Calculated properties

According to r²SCAN, a sheet of WVS4 (+0.8% biaxial strain in its plane) has a frequency of the lowest Γ-point optical mode (negative values denote imaginary frequencies) of 151.5 cm-1. According to PBE+D3(BJ), trigonal Zr4S2Se3Te3 (P3m1, #156) has a frequency of the lowest Γ-point optical mode (negative values denote imaginary frequencies) of 13.93 cm-1. According to PET-OMat-S (machine-learned potential), orthorhombic ordered Ge0.125Si0.875 (Pmm2, #25) (at 3 GPa) has a frequency of the lowest Γ-point optical mode (negative values denote imaginary frequencies) of 108.8 cm-1. According to r²SCAN, cubic LuH2 has a frequency of the lowest Γ-point optical mode (negative values denote imaginary frequencies) of 976.9 cm-1. According to GGA-PBE, trigonal ordered W0.5Mo0.5N (P3m1, #156) has a frequency of the lowest Γ-point optical mode (negative values denote imaginary frequencies) of 94.65 cm-1. At the GGA-PBEsol level, cubic KLaHf2O6 (Fm-3m, #225) (on the lattice of KLaTi2O6) shows a frequency of the lowest Γ-point optical mode (negative values denote imaginary frequencies) of -306.2 cm-1, an orientationally averaged electronic relative permittivity εr,∞ of 4.915, a mean long-wavelength refractive index of 2.217 and an optical anisotropy Δn (ne − no) of 0.000. At the GGA-PBE level, Ba4TlCdSn2 (R-3m) shows a frequency of the lowest Γ-point optical mode (negative values denote imaginary frequencies) of 32.65 cm-1. At the MACE-MPA-0 (machine-learned potential) level, cubic MnCrAl2 (Fm-3m, #225) (on the lattice of MnCrGa2) shows a frequency of the lowest Γ-point optical mode (negative values denote imaginary frequencies) of 130.1 cm-1. According to MACE-MPA-0 (machine-learned potential), rhombohedral InAlO3 (R3m, #160) (-2.25% biaxial strain in the (10-10) plane) has a frequency of the lowest Γ-point optical mode (negative values denote imaginary frequencies) of 179.7 cm-1. At the PET-OMat-S (machine-learned potential) level, wurtzite InAs shows a frequency of the lowest Γ-point optical mode (negative values denote imaginary frequencies) of 40.60 cm-1. At the GGA-PBE level, monoclinic GeSi2O6 (C2, #5) shows a frequency of the lowest Γ-point optical mode (negative values denote imaginary frequencies) of 114.0 cm-1 and an orientationally averaged electronic relative permittivity εr,∞ of 2.617. According to PET-OMAD-S (machine-learned potential), ε-FeSi has a frequency of the lowest Γ-point optical mode (negative values denote imaginary frequencies) of 198.7 cm-1.